Calculated properties

* Zr2CoS4(010) surface [Cm], 3.6-Å-thick slab: HSE12s calculated band-gap energy 0.96 eV
* MgPb4Se5 [C2/m]: WC calculated band-gap energy 0.62 eV
* VPd, slab model of the (001) surface, thickness ~12 Å, Ag replacing the outermost Pd atoms: HSE03 calculated band-gap energy 0.00 eV
* KO3I(010) surface [P21/m], 12.7-Å-thick slab: PBEsol calculated band-gap energy 3.45 eV [experiment: bulk KO3I (P1): optical gap = 4.02 eV (single crystal, 298 K, optical absorption edge)]
* Pb6Se5S [P-62m]: r2SCAN0 calculated band-gap energy 0.36 eV
* MgRu2Ge2(100) surface [I4/mmm], 4.2-Å-thick slab: HSE06 calculated band-gap energy 0.00 eV
* La3NiSn(10-10) surface [P63/mmc], 19.2-Å-thick slab: HSE06 calculated band-gap energy 0.00 eV
* KRhF6(11-20) surface [R-3], 11.2-Å-thick slab: HSE12s calculated band-gap energy 2.18 eV
* Hf2Pd3In [P-3m1]: HSE06 calculated band-gap energy 0.00 eV
* Zr2AuAg [P4mm]: rVV10 calculated band-gap energy 0.00 eV
* Nb12AlSi5C6 [P-62m]: r2SCAN calculated band-gap energy 0.00 eV
* In6Ga6As11P [Amm2]: PBEsol (remark: doubtful: the gap is so narrow that the bands may be crossed or inverted) calculated band-gap energy 0.08 eV
* V4NiGa [Cmmm], (010) surface, 12.4 Å film: HSE12 calculated band-gap energy 0.00 eV
* TaNb2Al9 [C2/m]: r2SCAN calculated band-gap energy 0.00 eV
* HPbOI(010) surface [Pnma], 4.2-Å-thick slab: r2SCAN+rVV10 calculated band-gap energy 3.01 eV
* hexalithium uranate (Li6UO6) [R-3m]: HSEsol calculated band-gap energy 4.14 eV